Simulation summary

Task: estimate the HSE06 hybrid DFT result for wurtzite InN (P63mc).
Answer: calculated smallest direct gap 0.573 eV
Measurements on InN (P63mc) find a band gap of 0.67 eV.